First-principles data

Formula; Space group; Case; Functional; Remark; Net spin on the atom (in its Voronoi cell) [electrons]
diamond cubic Si; Fd-3m; Ge on Si's site next to Zn on Si's site, charge -1, spin 1/2, about Cs symmetry, nucleus: Si with 4 Si at 2.35 to 2.36 Å, 5.97 Å from the atom with the most spin; r2SCAN on HSE06 geometries; sensitive to the k-mesh; 0.025